{"compound": "interstitial H atom near the interface of HfO2 with GaAs(110)", "system": "1.7 Å into the amorphous HfO2 from interface 2, the lower (110) face of GaAs against HfO2, bonded to 1 O at charge +1, bonded to 1 Ga + 1 Hf at charge -1", "method": "HISS", "remark": "one site in one model; shallow levels aren't counted; its depth differs with its charge", "stable charge with the Fermi level at the VBM of GaAs [e]": 1, "stable charge with the Fermi level at the CBM of GaAs [e]": -1}